Q: What does DFT-PBEsol give for the band of the torsion of OH bonded to Si (mixed with the Mo-C stretch of C bonded to Mo and O; one mode per cell) at the reacting site after the step Mo(CO)6 → Mo(CO)5* + CO on alpha-cristobalite SiO2 (101) surface carrying 4.9 × 10¹⁴ single silanols/cm² (1.6 nm² cell) (remark: such values missed their lab check in r2SCAN+rVV10; the product may have lower forms; less sure, as it couples to atoms that were held)?
A: The harmonic frequency ω is 504 cm-1.